Computed values

| formula | space group | case | functional | remark | result |
|---|---|---|---|---|---|
| MnSc2SnO6 | R3 | at 600 K | r²SCAN+U | - | phonon thermal conductivity along the a axis 4.4 W/m·K; κph ∥ b 4.4 W/m·K; c-axis phonon thermal conductivity kph 4.5 W/m·K |
| CuCr3(PO4)4 | Pm | at 600 K | r²SCAN+U | - | phonon thermal conductivity along the a axis 5.3 W/m·K; κph ∥ b 5.6 W/m·K; c-axis phonon thermal conductivity kph 5.1 W/m·K |
| kusachiite (Bi2CuO4) | - | at 300 K | DFT-r2SCAN | - | phonon thermal conductivity along the a axis 4.7 W/m·K; κph ∥ b 4.7 W/m·K; c-axis phonon thermal conductivity kph 5.6 W/m·K |
| BaAgAuSnSe4 | C2 | at 300 K | r²SCAN+rVV10 | - | phonon thermal conductivity along the a axis 0.70 W/m·K; κph ∥ b 0.59 W/m·K; c-axis phonon thermal conductivity kph 0.93 W/m·K |
| KNa2P3O9 | P-1 | at 300 K | DFT-r2SCAN | - | lattice contribution to the thermal conductivity 1.1 W/m·K; κL (isotopically pure) 1.1 W/m·K; lattice thermal conductivity κL for 100 nm grains 0.96 W/m·K; lattice component of thermal diffusivity 0.51 mm²/s; CV 2.12 MJ/(m³ K); heat-capacity-weighted mean anharmonic linewidth relative to frequency (%) 4.4 |
| KInTe2 | I4/mcm | at 300 K | r²SCAN+rVV10 | - | lattice contribution to the thermal conductivity 1.8 W/m·K; κL (isotopically pure) 1.8 W/m·K; lattice thermal conductivity κL for 100 nm grains 1.2 W/m·K; lattice component of thermal diffusivity 1.5 mm²/s; CV 1.19 MJ/(m³ K); heat-capacity-weighted mean anharmonic linewidth relative to frequency (%) 2.4 |
| BaCu(CO3)F2 | P63/m | at 300 K | DFT-r2SCAN | - | phonon thermal conductivity along the a axis 1.9 W/m·K; κph ∥ b 1.9 W/m·K; c-axis phonon thermal conductivity kph 2.2 W/m·K |
| SrSnS3 | Pnma | at 300 K | DFT-r2SCAN | - | lattice contribution to the thermal conductivity 2.3 W/m·K; κL (isotopically pure) 2.3 W/m·K; lattice thermal conductivity κL for 100 nm grains 1.7 W/m·K; lattice component of thermal diffusivity 1.4 mm²/s; CV 1.67 MJ/(m³ K); heat-capacity-weighted mean anharmonic linewidth relative to frequency (%) 2.4 |
| Mg30NiVO32 | P4/mmm | at 600 K | r²SCAN+U | - | lattice contribution to the thermal conductivity 17 W/m·K; κL (isotopically pure) 17 W/m·K; lattice thermal conductivity κL for 100 nm grains 9.6 W/m·K; lattice component of thermal diffusivity 4.1 mm²/s; CV 4.10 MJ/(m³ K); heat-capacity-weighted mean anharmonic linewidth relative to frequency (%) 2.0 |
| Sr2PbO4 | Pbam | at 600 K | DFT-r2SCAN | - | lattice contribution to the thermal conductivity 3.4 W/m·K; κL (isotopically pure) 3.4 W/m·K; lattice thermal conductivity κL for 100 nm grains 2.5 W/m·K; lattice component of thermal diffusivity 1.3 mm²/s; CV 2.54 MJ/(m³ K); heat-capacity-weighted mean anharmonic linewidth relative to frequency (%) 5.9 |
| La2ScInO6 | P21/c | at 600 K | DFT-r2SCAN | - | lattice contribution to the thermal conductivity 2.2 W/m·K; κL (isotopically pure) 2.2 W/m·K; lattice thermal conductivity κL for 100 nm grains 1.8 W/m·K; lattice component of thermal diffusivity 0.77 mm²/s; CV 2.87 MJ/(m³ K); heat-capacity-weighted mean anharmonic linewidth relative to frequency (%) 6.2 |
| La3CuSnSe7 | P63 | at 300 K | r²SCAN+rVV10 | - | lattice contribution to the thermal conductivity 1.2 W/m·K; κL (isotopically pure) 1.3 W/m·K; lattice thermal conductivity κL for 100 nm grains 0.89 W/m·K; lattice component of thermal diffusivity 0.81 mm²/s; CV 1.52 MJ/(m³ K); heat-capacity-weighted mean anharmonic linewidth relative to frequency (%) 1.9 |
| K2CoO2 | P21/c | at 300 K | r²SCAN+U | - | phonon thermal conductivity along the a axis 1.4 W/m·K; κph ∥ b 1.4 W/m·K; c-axis phonon thermal conductivity kph 1.4 W/m·K |
| Sc2Zr3Fe2 | C2/m | at 300 K | DFT-r2SCAN | metallic, and in good metals electrons carry most of the heat; the lattice part leaves out scattering by electrons, so may be too high | phonon thermal conductivity along the a axis 4.7 W/m·K; κph ∥ b 6.7 W/m·K; c-axis phonon thermal conductivity kph 5.2 W/m·K |
| Ca5SnS6 | C2/m | at 300 K | DFT-r2SCAN | - | lattice contribution to the thermal conductivity 4.5 W/m·K; κL (isotopically pure) 4.6 W/m·K; lattice thermal conductivity κL for 100 nm grains 3.2 W/m·K; lattice component of thermal diffusivity 2.8 mm²/s; CV 1.64 MJ/(m³ K); heat-capacity-weighted mean anharmonic linewidth relative to frequency (%) 1.7 |
| In3AlSb4 | I-42m | at 600 K | r²SCAN+rVV10 | - | phonon thermal conductivity along the a axis 5.0 W/m·K; κph ∥ b 5.0 W/m·K; c-axis phonon thermal conductivity kph 4.3 W/m·K |